Computed values

TiCrRuGe (F-43m) by PBE → largest atomic moment 1.89 μB, magnetisation 0.41 T, size of the spin polarisation at Fermi level 96 %, lead of parallel spins over the best other order 44 meV per magnetic atom
V2ZrMnO8 (I-4) by r²SCAN+U (remark: the magnetic order is undecided) → largest atomic moment 4.32 μB, magnetisation 0.00 T, lead of parallel spins over the best other order 0.0 meV per magnetic atom
ReSc6O12 (R-3) by r2SCAN → largest atomic moment 0.44 μB, magnetisation 0.00 T, lead of parallel spins over the best other order 0.0 meV per magnetic atom
MnRbSb2 (P4/nmm) by r2SCAN → largest atomic moment 4.08 μB, magnetisation 0.00 T, size of the spin polarisation at Fermi level 0.0 %, lead of parallel spins over the best other order -138.6 meV per magnetic atom
TiFeCa2O6 (P21/c) by PBE → largest atomic moment 1.56 μB, magnetisation 0.22 T, size of the spin polarisation at Fermi level 100 %, lead of parallel spins over the best other order 51 meV per magnetic atom
MnCrO4 (Pca21) by r²SCANh → largest atomic moment 2.58 μB, magnetisation 1.01 T [lab value: Mn0.5Cr0.5O2 (alloy, orthorhombically distorted rutile, CaCl2 type, Pnnm): saturation moment per atom 0.107 μB]
FeCu3S4 (I-42m) by PBE → largest atomic moment 2.69 μB, magnetisation 0.24 T, size of the spin polarisation at Fermi level 61 %, lead of parallel spins over the best other order 45 meV per magnetic atom
Gd3CHSe2 (R3m) by PBE → largest atomic moment 6.89 μB, magnetisation 0.60 T, lead of parallel spins over the best other order -4 meV per magnetic atom
Li4FeN2 (Immm) by r2SCAN → largest atomic moment 2.17 μB, magnetisation 0.34 T, size of the spin polarisation at Fermi level 75 %, lead of parallel spins over the best other order 20 meV per magnetic atom
TaEu2KO5 (Immm) by PBE → largest atomic moment 6.51 μB, magnetisation 0.00 T, lead of parallel spins over the best other order -6 meV per magnetic atom
FeCoSrO4 (Cc) by r2SCAN → largest atomic moment 3.42 μB, magnetisation 0.12 T, lead of parallel spins over the best other order -398 meV per magnetic atom
GdOs3B2 (P6/mmm) by r2SCAN → largest atomic moment 7.08 μB, magnetisation 0.97 T, size of the spin polarisation at Fermi level 5 %, lead of parallel spins over the best other order 15 meV per magnetic atom
Li2RhF7 (Cccm) by PBE → largest atomic moment 0.93 μB, magnetisation 0.16 T, size of the spin polarisation at Fermi level 100 %, lead of parallel spins over the best other order 3 meV per magnetic atom
TiRbCl4 (Cmcm) by r²SCAN+U → largest atomic moment 0.83 μB, magnetisation 0.00 T, lead of parallel spins over the best other order -15 meV per magnetic atom
ScGd3S6 (Pmn21) by PBE → largest atomic moment 6.91 μB, magnetisation 0.38 T, lead of parallel spins over the best other order -3 meV per magnetic atom
FeCaF5 (C2/c) by r²SCAN+U → largest atomic moment 4.05 μB, magnetisation 0.00 T, lead of parallel spins over the best other order -37 meV per magnetic atom
CuMnOF2 (C2) by r²SCAN+rVV10 → largest atomic moment 3.96 μB, magnetisation 0.75 T, lead of parallel spins over the best other order 25 meV per magnetic atom
MnW2O7 (R-3) by PBE → largest atomic moment 4.09 μB, magnetisation 0.00 T, lead of parallel spins over the best other order -8 meV per magnetic atom
CsMoCl3 (C2/c) by r²SCAN+U+rVV10 → largest atomic moment 2.74 μB, magnetisation 0.00 T, lead of parallel spins over the best other order -90 meV per magnetic atom
V2NaF6 (P-31m) by r²SCAN+rVV10 (remark: the magnetic order is undecided) → largest atomic moment 1.91 μB, magnetisation 0.52 T, size of the spin polarisation at Fermi level 100 %, lead of parallel spins over the best other order 0.0 meV per magnetic atom
CoCa2Ge2 (C2/m) by r2SCAN → largest atomic moment 1.50 μB, magnetisation 0.00 T, size of the spin polarisation at Fermi level 0.0 %, lead of parallel spins over the best other order -72 meV per magnetic atom
Ru2Ca4P (C2) by r2SCAN → largest atomic moment 1.39 μB, size of the spin polarisation at Fermi level 90 %
Gd3NCl6 (C2/m) by r²SCAN+rVV10 (remark: the magnetic order is undecided) → largest atomic moment 6.87 μB, magnetisation 0.34 T, lead of parallel spins over the best other order -1 meV per magnetic atom
Bi4Au3Ce3 (I-43d) by r²SCAN+rVV10 (remark: the magnetic order is undecided) → largest atomic moment 1.01 μB, magnetisation 0.13 T